First-principles data

Y2Te3 (Fddd); AMSET without the carriers' screening of phonons (r2SCAN's bands fitted to HSE06's, with spin-orbit coupling); relative contribution of polar optical phonons to electron scattering in the pure crystal at 900 K: 96 %; AMSET n-type PF_best/PF_worst at 900 K and the optimal doping for the best axis: 1.2; peak n-type thermoelectric power factor S²σ at 900 K along the most favorable axis, from AMSET: 17.9 μW/(cm K²); n-type electrical conductivity from AMSET at a carrier density of 10¹⁹ cm⁻³ and T = 900 K: 27 S/cm; electron drift mobility μ computed using AMSET at a carrier density of 10¹⁹ cm⁻³ and 900 K: 17 cm²/(V s)
orthorhombic silver zinc gallium selenide AgZnGaSe<sub>3</sub> (C222<sub>1</sub>, orthorhombic), temperature: 900, bands: hse06, carriers: electrons, doping: 19; AMSET without the carriers' screening of phonons (r2SCAN's bands fitted to HSE06's, with spin-orbit coupling); relative contribution of polar optical phonons to electron scattering in the pure crystal at 900 K: 94 %; 1/τ<sub>POP</sub> (electrons, pure crystal, 900 K): 91.7 per ps; AMSET-predicted Seebeck coefficient α at 900 K for 10¹⁹ cm⁻³ electron doping: -191 μV K⁻¹
orthorhombic thallium copper zirconium telluride Tl<sub>2</sub>Cu<sub>2</sub>ZrTe<sub>4</sub> (C222, orthorhombic); AMSET without the carriers' screening of phonons (r2SCAN's bands fitted to HSE06's, with spin-orbit coupling); relative contribution of polar optical phonons to electron scattering in the pure crystal at 900 K: 97 %; AMSET n-type PF_best/PF_worst at 900 K and the optimal doping for the best axis: 1.8; peak n-type thermoelectric power factor S²σ at 900 K along the most favorable axis, from AMSET: 9.0 μW/(cm K²); n-type electrical conductivity from AMSET at a carrier density of 10¹⁹ cm⁻³ and T = 900 K: 11 S/cm; electron drift mobility μ computed using AMSET at a carrier density of 10¹⁹ cm⁻³ and 900 K: 7 cm²/(V s)
rhombohedral ordered MgTe<sub>0.25</sub>Se<sub>0.75</sub> (R3m, rhombohedral); AMSET without the carriers' screening of phonons (r2SCAN's bands fitted to HSE06's, with spin-orbit coupling); relative contribution of polar optical phonons to electron scattering in the pure crystal at 900 K: 96 %; AMSET n-type PF_best/PF_worst at 900 K and the optimal doping for the best axis: 1.1; peak n-type thermoelectric power factor S²σ at 900 K along the most favorable axis, from AMSET: 4.0 μW/(cm K²); n-type electrical conductivity from AMSET at a carrier density of 10¹⁹ cm⁻³ and T = 900 K: 51 S/cm; electron drift mobility μ computed using AMSET at a carrier density of 10¹⁹ cm⁻³ and 900 K: 32 cm²/(V s)
orthorhombic ordered ZnTe<sub>0.8</sub>S<sub>0.2</sub> (Imm2, orthorhombic); AMSET without the carriers' screening of phonons (r2SCAN's bands fitted to HSE06's, with spin-orbit coupling); relative contribution of polar optical phonons to electron scattering in the pure crystal at 900 K: 94 %; AMSET n-type PF_best/PF_worst at 900 K and the optimal doping for the best axis: 2.1; peak n-type thermoelectric power factor S²σ at 900 K along the most favorable axis, from AMSET: 6.0 μW/(cm K²); n-type electrical conductivity from AMSET at a carrier density of 10¹⁹ cm⁻³ and T = 900 K: 108 S/cm; electron drift mobility μ computed using AMSET at a carrier density of 10¹⁹ cm⁻³ and 900 K: 67 cm²/(V s)
CaCo2O4 (Pnma); AMSET without the carriers' screening of phonons (r2SCAN's bands fitted to HSE06's, with spin-orbit coupling); relative contribution of polar optical phonons to electron scattering in the pure crystal at 900 K: 87 %; AMSET n-type PF_best/PF_worst at 900 K and the optimal doping for the best axis: 2.2; peak n-type thermoelectric power factor S²σ at 900 K along the most favorable axis, from AMSET: 7.0 μW/(cm K²); n-type electrical conductivity from AMSET at a carrier density of 10¹⁹ cm⁻³ and T = 900 K: 1 S/cm; electron drift mobility μ computed using AMSET at a carrier density of 10¹⁹ cm⁻³ and 900 K: 1 cm²/(V s)
HgIn2S4 (Fd-3m); AMSET without the carriers' screening of phonons (r2SCAN's bands fitted to HSE06's, with spin-orbit coupling); relative contribution of polar optical phonons to electron scattering in the pure crystal at 900 K: 97 %; AMSET n-type PF_best/PF_worst at 900 K and the optimal doping for the best axis: 1.0; peak n-type thermoelectric power factor S²σ at 900 K along the most favorable axis, from AMSET: 3.8 μW/(cm K²); n-type electrical conductivity from AMSET at a carrier density of 10¹⁹ cm⁻³ and T = 900 K: 114 S/cm; electron drift mobility μ computed using AMSET at a carrier density of 10¹⁹ cm⁻³ and 900 K: 71 cm²/(V s)
cubic ordered Cd<sub>0.75</sub>Zn<sub>0.25</sub>S (P-43m, cubic); AMSET without the carriers' screening of phonons (r2SCAN's bands fitted to HSE06's, with spin-orbit coupling); relative contribution of polar optical phonons to electron scattering in the pure crystal at 900 K: 94 %; AMSET n-type PF_best/PF_worst at 900 K and the optimal doping for the best axis: 1.0; peak n-type thermoelectric power factor S²σ at 900 K along the most favorable axis, from AMSET: 4.1 μW/(cm K²); n-type electrical conductivity from AMSET at a carrier density of 10¹⁹ cm⁻³ and T = 900 K: 66 S/cm; electron drift mobility μ computed using AMSET at a carrier density of 10¹⁹ cm⁻³ and 900 K: 41 cm²/(V s)